{"formula": "TiN(100) (clean surface)", "case": "dicarbonyl(cyclopentadienyl)(ethyl)ruthenium adsorbed on a full inhibitor layer of acetic acid (bound by AcOH → C2H3O2* + ½ H2; 5.6 per nm²), less one molecule per cell,, surface cell area 1.78 nm²", "xc": "r2SCAN+rVV10", "remark": "not checked against measurements", "E_ads of the molecule (negative = bound) [eV]": -1.24}